DFT results

alpha-TeO2 (P41212), interstitial Zn by HSE06 (remark: a lower state may be missing; the host's gap may be too narrow; this method missed its lab check) => transition level above valence band (0/-2) 2.96 eV, transition level below conduction band (0/-2) 1.24 eV
a-In-Zn-O (cation ratio In:Zn = 1:5), Zn atom (neighbours O at 1.95, 2.01, 2.04 and 2.05 Å; nearest metal Zn at 2.78 Å; 2.26 Å from the defect) at an O vacancy with one H 2.7 Å away (charge 0; as H on metal; the missing O was bonded to 1 In and 2 Zn; the metals nearest to the vacant site are In at 1.7 Å, Zn at 2.2 Å, Zn at 2.5 Å, Zn at 2.6 Å and Zn at 3.1 Å) by HSE06 on r2SCAN geometries (remark: a learned potential made the glass; this form is never the stable one in HSE06) => net s spin on the atom (in its PAW sphere) -0.001 electrons, net p spin on the atom (in its PAW sphere) -0.001 electrons, net d spin on the atom (in its PAW sphere) 0.001 electrons
W(CO)6 adsorbed on hydroxylated wurtzite ZnO(0001) with 5.6 bridging OH per nm², coverage 0.92 per nm², intact by rev-vdW-DF2//r2SCAN+rVV10 (remark: not checked against measurements; the slab has an unscreened polarization field; a bond of the surface opens) => adsorption energy (negative if bound) -1.07 eV
amorphous oxide with a metal composition of In:Ga:Zn = 1:3:2, O atom (bonded to 1 In, 1 Ga and 1 Zn; 2.35 Å from the defect) at an O vacancy holding one H (charge -1; as H on metal; the missing O was bonded to 2 Ga and 1 Zn; nearest metals Ga at 1.6 Å, Zn at 1.7 Å, Ga at 1.9 Å, Ga at 2.9 Å and Zn at 3.4 Å) by HSE06 on r2SCAN geometries (remark: such values missed their lab check; a learned potential made the glass; it may ionize in a larger cell; metals trap two of the electrons, and in HSE06 such forms are almost never as stable as charge +1) => quadrupole coupling C_Q of ¹⁷O 5.43 MHz